formula & symmetry & system & functional & calculated energy band gap [eV] & experiment \\
\hline
Mg2SiO4 & P-3m1 & - & LDA (VWN) & 4.74 & Mg2SiO4 (forsterite, Pnma): optical gap = 7.5 eV (single crystal, onset of absorption, possibly excitonic, band gap may be higher, optical transmission) \\
TaF4 & I4/mmm & - & HSE06+D3(BJ) & 0.00 & - \\
Si3Al5 & Cmmm & on the lattice of Ga3Al5 & WC & 0.00 & - \\
Sc2GaP & Cmcm & +1% biaxial strain in the (001) plane & optPBE-vdW & 0.00 & - \\
Ru3WO8 & Immm & - & GGA-PBEsol & 0.00 & - \\
TiPtS2Se2 & P3m1 & -1% uniaxial strain along [1-100] & HSE06+D3(BJ) & 0.21 & - \\
Mn5Fe & P-62m & - & HSE & 0.00 & - \\
CuAlS2 & P63/mmc & +1.2% uniaxial strain along [11-20] & GGA-PBEsol & 1.28 & unstrained CuAlS2 (chalcopyrite, I-42d): band gap = 3.6 eV \\
CsScGeBr6 & P312 & +4.5% shear strain between [11-20] and [0001] & HSE & 3.90 & - \\
SrCa3Cd2O6 & C2 & - & M05 & 4.47 & - \\
HfPt3 & Pm-3m & on the lattice of TiPt3 & r²SCAN & 0.00 & - \\
Sn5Ge2Si3 & R3m & - & r²SCAN & 0.00 & - \\
Na2YBiTe3Se & Pm & -2% biaxial strain in the (010) plane & HSE & 2.07 & - \\
MgGePAs & I212121 & - & TASK & 2.04 & - \\
AgBO2 & I-42d & - & HLE17 & 2.57 & - \\
cubic BaSi2 & - & - & HISS & 0.50 & BaSi2 (Pnma): band gap = 1.3 eV \\